[DFT-PBEsol] monoclinic Sc5SiS5 (space group No. 12), neutral Sc vacancy (V_{Sc}) (site 3 of 3), 44-atom supercell, referenced to the pure elements: E_f = 4.6 eV
[DFT-PBEsol] Mg3ZnIn2 (space group P4/mmm), neutral Mg-on-In antisite, 24-atom cell, from the pure elements: E_f = 0.1 eV
[OFR2] cubic PtCo2Te4 (space group No. 227), neutral Te self-interstitial (Te_{i}), 28-atom supercell, referenced to the pure elements (remark: doubtful: it includes the strain energy of another functional's geometry): E_f = 2.7 eV
[DFT-HSE06] rhombohedral Al2ZnAu4La (space group No. 166), neutral Al on the Au site (Al_{Au}) (4-fold site), 32-atom supercell, referenced to the pure elements (remark: doubtful: it includes the strain energy of another functional's geometry): E_f = 0.7 eV
[DFT-HSE06] trigonal Pt2HfO6 (space group No. 162), neutral Hf self-interstitial (Hf_{i}), 27-atom supercell, referenced to the pure elements (remark: doubtful: it includes the strain energy of another functional's geometry): E_f = -2.3 eV
[BEEF-vdW] SrMg6Sn2 (space group P4/mmm), neutral Mg vacancy (site 3 of 3), 36-atom cell, from the pure elements (remark: doubtful: it includes the strain energy of another functional's geometry): E_f = 0.7 eV
[MACE-MPA-0 (machine-learned potential)] monoclinic Ga7Fe5Sc (space group No. 8), neutral Fe vacancy (V_{Fe}) (next to 4 Fe and 6 Ga), 26-atom supercell, referenced to the pure elements: E_f = 1.5 eV
[DFT-r2SCAN] hexagonal NbLuN2 (space group No. 194), neutral Nb vacancy (V_{Nb}), 32-atom supercell, referenced to the pure elements: E_f = 5.2 eV